With r2SCAN, we obtain for BaZnCr<sub>2</sub>O<sub>8</sub> (R-3) a distance between the nearest chromium and oxygen atoms of 1.64 angstrom, a distance between the nearest zinc and oxygen atoms of 2.08 angstrom and a distance between the nearest barium and oxygen atoms of 2.92 angstrom. With r2SCAN+rVV10, we obtain for RbNaHg<sub>2</sub>Br<sub>6</sub> (R-3) a mean Bader effective charge Q<sub>B</sub> of Rb of 0.87 e, a mean Bader effective charge Q<sub>B</sub> of Na of 0.87 e, a mean Bader effective charge Q<sub>B</sub> of Hg of 0.78 e and a mean Bader effective charge Q<sub>B</sub> of Br of -0.55 e. Calculations on Sc<sub>2</sub>MgZr<sub>2</sub> (P-3m1) with r2SCAN yield a mean Bader effective charge Q<sub>B</sub> of Sc of 0.82 e, a mean Bader effective charge Q<sub>B</sub> of Mg of -0.56 e and a mean Bader effective charge Q<sub>B</sub> of Zr of -0.51 e. Calculations on SrAg<sub>4</sub>Bi<sub>2</sub> (R-3m) with r2SCAN yield an electric field gradient (EFG) V<sub>zz</sub> at strontium nuclei of -1.21 ×10²¹ V/m², a η<sub>Q</sub>(Sr) of 0.00, an abs(C<sub>Q</sub>) for Sr of 8.89 MHz, a Sr NQR frequency ν<sub>NQR</sub> (highest line) of 1.48 MHz, an electric field gradient (EFG) V<sub>zz</sub> at bismuth nuclei of 8.72 ×10²¹ V/m² and a η<sub>Q</sub>(Bi) of 0.00.